CN3Zr4 (Pm-3m, #221), neutral Zr monovacancy (next to 2 C and 4 N), 32-site supercell; GGA-PBEsol; near-Fermi-level density of states (DOS, window half-width ≈ 0.4 eV): 0.256 states/eV per atom
ordered Si2.5Ge0.5N4 (Pm, #6), neutral N monovacancy (site 6 of 8), 28-site supercell; GGA-PBE; average displacement of first-nearest-neighbor atoms away from the defect site: -0.103 Å; largest displacement of a host atom: 0.215 Å
AlNb2 (P6_3/mmc, #194), neutral antisite Al on the Nb sublattice (14-fold site), 36-atom supercell, Nb-rich conditions; PET-OMat-S (machine-learned potential); defect formation enthalpy ΔHf: 0.39 eV
MoS4Sn (P-6m2, #187); PBE+D3(BJ); unit-cell edge length a: 3.367 Å; cell parameter along the c axis: 11.89 Å
(11-20) ordered AlP0.2As0.6Sb0.2 surface (R3m, #160), 4.0 Å slab; PBE+D3(BJ); electron affinity χ: 3.67 eV
KBe2BO3F2 (R32), neutral K vacancy, 36-atom cell, from the pure elements; r²SCAN; defect formation enthalpy ΔHf: 7.12 eV
Al4SiO8 (C2/m); GGA-PBEsol; calculated lowest direct bandgap: 4.619 eV [observed: Al4SiO8 (mullite, Pbam): band gap 7.7 eV (single crystal, 2:1-mullite)]
(0 0 1) rutile-type molybdenum dioxide surface, 5.4 Å slab; GGA-PBEsol; E_vac − EF: 4.26 eV [observed: MoO2 (P21/c): work function 5.9 eV (photoemission spectroscopy)]
damiaoite (In2Pt), Ir substituting for Pt, sublattice concentration 1/8; PET-OMAD-S (machine-learned potential); substitution energy E_sub: 0.99 eV
barium disilicide (BaSi2) (I4_1/amd, #141), (1 1 0) face, 6.6 Å slab; GGA-PBE; mean nearest-neighbour (NN) spacing: 2.678 Å; extent of the slab's atomic coordinates along the surface normal: 5.147 Å; shortest interatomic distance: 2.312 Å
scheelite-type SrMoO4 (I41/a), (001) surface, 6.1 Å film; GGA-PBEsol (remark: doubtful: it includes the strain energy of another functional's geometry); surface energy: 0.45 J m⁻²
BaCa2NSb (P4/mmm, #123); GGA-PBEsol; bulk modulus: 52 GPa
zinc thiogallate (ZnGa2S4) (R-3m, #166); PBE+D3(BJ); cell volume per atom: 20.1 Å^3/atom
zinc-blende ZnS (F-43m), (110) surface, 11.4 Å film; r²SCAN; surface energy: 0.55 J m⁻²
PbSe2SnTe (R3m, #160), 2D sheet, layer count 2; rVV10; near-Fermi-level density of states (DOS, window half-width ≈ 0.2 eV): 0.421 states/eV per atom
InVO4 (Cmcm); GGA-PBEsol; direction-averaged optical dielectric constant: 4.138; directionally averaged long-wavelength refractive index: 2.034
ordered AlP0.5As0.5 (R3m, #160), neutral antisite Al on the As sublattice, +1.2% biaxial strain in the (0001) plane (cubic {111}), 28-atom supercell, referenced to the pure elements; MACE-MPA-0 (machine-learned potential); defect formation enthalpy ΔHf: 2.61 eV
GeSn3O8 (P2/m), neutral Sn-on-Ge antisite, 48-atom cell, from the pure elements; MACE-MPA-0+D3(BJ) (machine-learned potential); defect formation enthalpy ΔHf: -0.44 eV
BiSbTe3 (C2/m, #12), 2D sheet, 1-layer-thick film; PBE+D3; conduction-band effective mass: 0.10 m_0
Mg2AlN2I (I-4m2), Co substituting for Mg (4-fold site), 1 in 10; HSE; calculated maximum gap around the Fermi energy: 2.504 eV; calculated E_LUMO − E_HOMO: 2.504 eV; total spin magnetic moment of the cell: 3 μ_B; largest local magnetic moment (spin contribution): 2.575 μ_B
Ge2N4Si (I-42d, #122); BLYP; enthalpy of mixing ΔH_mix from the I-43d end members Si3N4 and Ge3N4: -2.279 meV per atom
(0 1 0) O8PbSn3 surface (Cmmm, #65), 10.4 Å slab; GGA-PBE; surface energy: 0.83 J m⁻²
MoPt, (100)-oriented film, ~11 Å slab cut parallel to {0001} of the hexagonal parent structure, with Co occupying the outermost Mo sites; LDA; total magnetic moment per atom: 0.36 μB per atom
(0 0 1) AgCu2Sn surface (Cmcm, #63), 6.6 Å slab; GGA-PBEsol; surface energy: 1.01 J m⁻²
Sc2Ga4YAlN8 (I-4m2); GGA-PBEsol; harmonic mean of the directional hole effective masses: 1.387 m_0; enthalpy of mixing ΔH_mix from the P-42m end members ScGa2AlN4 and ScGa2YN4: 27.91 meV per atom
(11-20) F4PbSr surface (R-3m, #166), 6.2 Å slab; HSE06@PBE; IP: 6.86 eV
C5Nb4P3Ta4 (Cm, #8); LAK (remark: doubtful: it includes the strain energy of another functional's geometry); enthalpy of mixing ΔH_mix from the Pmm2 end members TaNbP2 and TaNbC2: 196.9 meV per atom
ordered In0.8Al0.2P0.2As0.8 (Cm, #8); LAK; calculated maximum gap around the Fermi energy: 1.075 eV; calculated E_LUMO − E_HOMO: 1.075 eV
Ge7C (P3m1); GGA-PBEsol; unit-cell edge length a: 3.822 Å; cell parameter along the c axis: 12.72 Å; ρ_calc: 5.371 g/cm³; mean nearest-neighbour (NN) spacing: 2.284 Å; shortest interatomic distance: 2.016 Å
schiavinatoite (BNbO4), (1 1 0) face, 6.7 Å slab; PBE0@PBE; calculated lowest direct bandgap: 5.492 eV
CrN8Ta4W3 (P3m1, #156); MS2; near-Fermi-level density of states (DOS, window half-width ≈ 0.4 eV): 0.250 states/eV per atom; DOS spin polarization near EF: 16.43 %; largest local magnetic moment (spin contribution): 2.498 μ_B
MgSe2Sr (R-3m, #166), neutral Mg self-interstitial, -1.5% biaxial strain in the (0001) plane (cubic {111}), 28-atom supercell; LDA (remark: doubtful); total spin magnetic moment of the cell: 0.497 μ_B; largest local magnetic moment (spin contribution): 0.045 μ_B